First-principles data

HSE12+SOC predicts that MgHfPd₂ in Fm3̄m has a density of electronic states g(E) within roughly 0.2 eV on either side of the Fermi level of 0.415 states/eV per atom and a ⟨v_F⟩ of 7.999 10⁵ m/s.
OFR2 predicts that beta-MoGe₂ (uniaxial [001] strain of +1.6%) has a density of electronic states g(E) within roughly 0.2 eV on either side of the Fermi level of 0.241 states/eV per atom, a ⟨v_F⟩ of 3.911 10⁵ m/s, an E_strain of 3.952 meV per atom and a uniaxial stress σ (positive in tension) of 4.673 GPa.
r²SCAN gives AlB2-type NbB2 in P6/mmm (+3.6% shear strain between [11-20] and [0001]) a density of electronic states g(E) within roughly 0.2 eV on either side of the Fermi level of 0.327 states/eV per atom, a ⟨v_F⟩ of 8.508 10⁵ m/s, an E_strain of 8.736 meV per atom and a shear stress τ of 8.250 GPa.
HSEsol gives MgCu5 in P-62m a density of electronic states g(E) within roughly 0.2 eV on either side of the Fermi level of 0.241 states/eV per atom.
LAK predicts that MgYAg₂ in Fm3̄m has a density of electronic states g(E) within roughly 0.2 eV on either side of the Fermi level of 0.689 states/eV per atom and a ⟨v_F⟩ of 5.241 10⁵ m/s.
optB86b-vdW predicts that NiAs-type ScTe in P63/mmc (+1.5% uniaxial strain along [11-20]) has a density of electronic states g(E) within roughly 0.2 eV on either side of the Fermi level of 0.877 states/eV per atom.
HSE12 gives MgAgSe₂O₆ in C2/m (uniaxial [100] strain of +1.2%) a density of electronic states g(E) within roughly 0.2 eV on either side of the Fermi level of 0.141 states/eV per atom, an E_strain of 0.180 meV per atom and a uniaxial stress σ (positive in tension) of 0.347 GPa.
HSE06+D3(BJ) predicts that Nb₂SSe₃ in P3m1 has a density of electronic states g(E) within roughly 0.2 eV on either side of the Fermi level of 0.704 states/eV per atom.
r²SCAN gives La₂NiSn₃ in Pmm2 a density of electronic states g(E) within roughly 0.2 eV on either side of the Fermi level of 0.459 states/eV per atom, a polarization-averaged intraband plasma energy of 2.028 eV and a ρ_0λ averaged over transport directions of 42.63 10⁻¹⁶ Ω m².
PBEsol+SOC predicts that IrPd₃Al₄ in P4/mmm has a density of electronic states g(E) within roughly 0.2 eV on either side of the Fermi level of 0.285 states/eV per atom.
r²SCAN+rVV10 predicts that Cr₆S in P3̄1m has a density of electronic states g(E) within roughly 0.2 eV on either side of the Fermi level of 0.906 states/eV per atom.
r²SCAN gives Ag₂ZnPbTe₄ in I4̄2m (under an applied pressure of 3 GPa) a density of electronic states g(E) within roughly 0.2 eV on either side of the Fermi level of 0.250 states/eV per atom.
AM05 gives VSi₂ in Fddd (lattice parameters set to TiSi₂ values) a density of electronic states g(E) within roughly 0.2 eV on either side of the Fermi level of 0.606 states/eV per atom.
WC predicts that ScAu2Si2 in I4/mmm has a density of electronic states g(E) within roughly 0.2 eV on either side of the Fermi level of 0.276 states/eV per atom.
TM predicts that VW2 in I4/mmm has a density of electronic states g(E) within roughly 0.2 eV on either side of the Fermi level of 0.462 states/eV per atom and a ⟨v_F⟩ of 6.564 10⁵ m/s.
HSE predicts that Pb₂Ge₃C in Cm (under an applied pressure of 6 GPa) has a density of electronic states g(E) within roughly 0.2 eV on either side of the Fermi level of 0.055 states/eV per atom.